Computed values

Within r²SCAN+rVV10, BeSeO4·4H2O [Cmce] is found to have a formation energy of -1.22 eV per atom. Measurements on BeSeO4(H2O)4 (phase not stated) find a formation enthalpy of -2107 kJ/mol, or -1.2132 eV/atom (single crystal, 298.15 K, reaction calorimetry).

Within DFT (r2SCAN), Be3(AsO4)2·2H2O [C2/c] is found to have a formation energy of -1.78 eV per atom.

Within r²SCAN+rVV10, C₂H₂F₅N₃S [P2₁/c, No. 14] is found to have a formation energy of -0.76 eV per atom.

Within DFT (r2SCAN), PdCo₂Sc₅ [I4/mcm, No. 140] is found to have a formation energy of -0.34 eV per atom.

AlRh₆Fe [C2/m, No. 12] was studied in DFT (r2SCAN), where its formation energy equals -0.30 eV per atom.

GaPdSc₄ [Cm, No. 8] was studied in DFT (r2SCAN), where its formation energy equals -0.53 eV per atom.

Within DFT (r2SCAN), CaMnHf2N4 [Cmcm] is found to have a formation energy of -1.50 eV per atom.

BiIn₂Ba₈ [C2/m, No. 12] was studied in DFT (r2SCAN), where its formation energy equals -0.50 eV per atom.

NpAuCsTe₃ [Cmcm, No. 63] was studied in r²SCAN+rVV10, where its formation energy equals -1.02 eV per atom.

Within DFT (r2SCAN), NiCoW₂P₄ [P3̄m1, No. 164] is found to have a formation energy of -0.51 eV per atom.

Within DFT (r2SCAN), Sn₃Rh₂Y₃ [P6̄2m, No. 189] is found to have a formation energy of -0.84 eV per atom.

Within DFT (r2SCAN), Co₄EuLiP₄ [P4/mmm, No. 123] is found to have a formation energy of -0.76 eV per atom.

Within r²SCAN+rVV10, C₁₁H₁₂FIN₄O₃ [P1, No. 1] is found to have a formation energy of -0.26 eV per atom.

Within DFT (r2SCAN), CuRu₂La₂ [Immm, No. 71] is found to have a formation energy of -0.15 eV per atom.

Ag₅Se₂F [Cm, No. 8] was studied in DFT (r2SCAN), where its formation energy equals -0.35 eV per atom.

Within DFT (r2SCAN), Ru₁₉Yb₅P₁₂ [P6̄2m, No. 189] is found to have a formation energy of -0.86 eV per atom.